Simulation summary

ωB97M-V/SMD//B3LYP-D4 run on Si(OSiH₃)F₂-OSiH₃ cluster model of SiO₂ at the second transition state of silicon–oxygen bond scission by HF₂⁻ in aqueous medium, 4 further explicit waters, etchant at 1 mol/L, associative path; at this point: Si-F forms and H transfer finished: Si-O Wiberg bond order (bond to the leaving group) = 0.59, intrinsic atomic orbital charge on the central Si = 1.97 e, intrinsic atomic orbital charge on the leaving O = -1.00 e, Si-F Wiberg bond order (forming bond) = 0.10
ωB97M-V/SMD//B3LYP-D4 run on third saddle point along the aqueous acidic hydrolysis path of the Si-O bond of Si(OH)₂F-OSi(OH)₃ (cluster model for SiO₂) with H₃O⁺, 6 further explicit waters, etchant at 1 mol/L, associative path; at this point: Si-O breaks finished: Si-O Wiberg bond order (bond to the leaving group) = 0.10, intrinsic atomic orbital charge on the central Si = 1.99 e, intrinsic atomic orbital charge on the leaving O = -0.90 e
ωB97M-V/SMD//B3LYP-D4 run on first transition state in the aqueous cleavage of the Si-O bond of Si(OH)2-O in the ring Si(OH)2O(SiH2O)4 (a cluster model of SiO2) by HF2⁻ with NH4⁺, 3 further explicit waters, etchant at 1 mol/L, its parts already together, associative path; at this point: Si-F forms finished: Si-O Wiberg bond order (bond to the leaving group) = 0.67, intrinsic atomic orbital charge on the central Si = 1.90 e, intrinsic atomic orbital charge on the leaving O = -1.02 e, Si-F Wiberg bond order (forming bond) = 0.21
ωB97M-V/SMD//B3LYP-D4 run on third transition state in the aqueous cleavage of the Si-O bond of SiF3-OZr(OH)3 (a cluster model of a silicate of Zr) by F⁻, 3 further explicit waters, etchant at 1 mol/L, associative path; at this point: Si-O forms and H transfer finished: Si-O Wiberg bond order (bond to the leaving group) = 0.62, intrinsic atomic orbital charge on the central Si = 2.04 e, intrinsic atomic orbital charge on the leaving O = -0.84 e, Si-O Wiberg bond order (forming bond) = 0.06
ωB97M-V/SMD//B3LYP-D4 run on the first transition state in the aqueous cleavage of the Si-O bond of Si(CH3)(OH)2-OSiH3 (a cluster model of a low-k organosilicate) by H3PO4, 2 further explicit waters, etchant at 1 mol/L, associative path; at this point: Si-O forms finished: Si-O Wiberg bond order (bond to the leaving group) = 0.73, intrinsic atomic orbital charge on the central Si = 1.81 e, intrinsic atomic orbital charge on the leaving O = -1.01 e, Si-O Wiberg bond order (forming bond) = 0.18
ωB97M-V/SMD//B3LYP-D4 run on the intermediate in the aqueous cleavage of the Si-O bond of Si(OH)3-OTi(OH)3 (a cluster model of a silicate of Ti) by HF with H3O⁺, 3 further explicit waters, etchant at 1 mol/L, its parts already together, associative path; at this point: adduct finished: Si-O Wiberg bond order (bond to the leaving group) = 0.51, intrinsic atomic orbital charge on the central Si = 1.92 e, intrinsic atomic orbital charge on the leaving O = -0.70 e, Si-F Wiberg bond order (new bond) = 0.49
ωB97M-V/SMD//B3LYP-D4 run on first transition state in the aqueous cleavage of the Si-O bond of Si-OH at a corner of the cage Si4O6, whose other corners bear H (a cluster model of SiO2) by HF2⁻, 3 further explicit waters, etchant at 1 mol/L, associative path; at this point: Si-F forms finished: Si-O Wiberg bond order (bond to the leaving group) = 0.82, intrinsic atomic orbital charge on the central Si = 1.90 e, intrinsic atomic orbital charge on the leaving O = -0.88 e, Si-F Wiberg bond order (forming bond) = 0.18
ωB97M-V/SMD//B3LYP-D4 run on second transition state in the aqueous cleavage of the Si-O bond of Si(OSiH3)2(CH3)-OSiH3 (a cluster model of a low-k organosilicate) by water (helped by acetic acid), 3 further explicit waters, etchant at 1 mol/L, associative path; at this point: Si-O breaks and 2 H transfers finished: Si-O Wiberg bond order (bond to the leaving group) = 0.40, intrinsic atomic orbital charge on the central Si = 1.78 e, intrinsic atomic orbital charge on the leaving O = -0.91 e
ωB97M-V/SMD//B3LYP-D4 run on the third intermediate in the aqueous cleavage of the Si-O bond of SiF3-OGa(OH)2(H2O) (a cluster model of a silicate of Ga) by acid hydrolysis with H3O⁺, 3 further explicit waters, etchant at 1 mol/L, associative path; at this point: adduct finished: Si-O Wiberg bond order (bond to the leaving group) = 0.51, intrinsic atomic orbital charge on the central Si = 2.03 e, intrinsic atomic orbital charge on the leaving O = -0.83 e